PBEsol predicts that tetragonal AsIn$_{5}$P$_{4}$ [No. 82] has a mean electron effective mass of 0.03 electron masses. PBEsol+D4 predicts that monoclinic AlAs$_{4}$BGaIn [No. 6] (remark: doubtful: the gap is so narrow that the bands may be inverted) has a mean electron effective mass of 0.20 electron masses.